DFT results

## VTbO3 in Pnma, double counting: following, kelvin: 600
PBEsol+DMFT at 600 K results
remark: 4f levels left out
smaller of the magnetic-ion shares of the valence and conduction band edge states in DMFT, taken as 0 when no gap exists or a wide band sets it: 84 %

## Ti4FeS8 in C2/m
r²SCAN results
formation energy from the elements: -1.43 eV per atom

## In24AgAs7Se24 in P1
HSE06 results
computed VBM–CBM gap: 0.92 eV

## In2IrSm in Cmcm
r²SCAN+rVV10 results
shear modulus of elasticity: 35 GPa
elastic modulus: 95 GPa

## Ga2SiSe in I-42d
the study of doping limits (r²SCAN, against HSE06's band edges) results
depth of the n-type pinning level below the bottom of the conduction band: 0.487 eV
lowest Fermi level attainable by p-type doping, referenced to the VBM: 0.33 eV

## Zn4Hf in I4/m
r²SCAN results
total magnetic moment per atom: 0.00 μB/atom

## TlTiWO5F in Ima2
r²SCAN results
formation energy from the elements: -2.57 eV per atom

## AlB2-type Ga2Ca
r²SCAN results
remark: with most of the surface rearranged
proportion of the equilibrium crystal habit covered by {0001} faces: 0.9 %

## perovskite ScSmO3
the study of doping limits (r²SCAN, against HSE06's band edges) results
depth of the n-type pinning level below the bottom of the conduction band: 0.63 eV
lowest Fermi level attainable by p-type doping, referenced to the VBM: 0.69 eV
lower of the two doping limits, each measured into the gap from its band edge: 0.63 eV

## tetragonal Y2Ge2O7
r²SCAN results
total magnetic moment per atom: 0.00 μB/atom

## defect chalcopyrite Al2ZnSe4
r²SCAN results
electronic part of the relative permittivity at the r²SCAN level: 5.70

## Mg3SeS2 in P-3m1
r²SCAN results
computed VBM–CBM gap: 2.68 eV

## sanmartinite (WZnO4), element: O, face: (0 1 0)
r²SCAN+U results
E_f(V_O) at the surface: 4.83 eV

## MgSi in P21/m
LDA results
shear modulus of elasticity: 31 GPa
elastic modulus: 80 GPa

## AlFeU(102) in Amm2
r²SCAN results
surface energy: 1.46 J/m^2

## Y2Ga7 in P-3m1
r²SCAN results
mean energy for a set of vacant lattice sites: 0.34 eV

## CuNb4Te2Se6 in C2/m, (100) surface
r²SCAN+D4 results
workfunction: 5.30 eV

## Hg2NiTeO6 in R-3
HSE06 results
formation energy from the elements: -0.77 eV per atom

## Hf7SiO16 in P1, Bi-on-Hf substitution
r²SCAN, against HSE06's band edges results
donor CTL below the CB minimum: 4.29 eV
acceptor charge transition level referenced to the VBM: 1.82 eV
ionization energy of the deepest defect level, measured from the nearer band edge: 1.82 eV

## Sr2NbO4 in Cmce
r²SCAN results
total magnetic moment per atom: 0.00 μB/atom

## In24Sc7YS48 in R3
r²SCANh results
volume per atom: 22.0 Å3/atom

## Zn3CdS4 in P-43m, Co interstitial
the study of a defect in DD-RSH-CAM (with r²SCAN's lattice and size correction) results
depth of the deepest CTL from the closest band edge (DD-RSH-CAM functional): 0.99 eV

## AlGa7Sb8(100) in F-43m
r²SCAN+rVV10 results
surface energy: 0.87 J/m^2

## Ga2AgTb in Pnma
r²SCAN+rVV10 results
volume per atom: 18.9 Å3/atom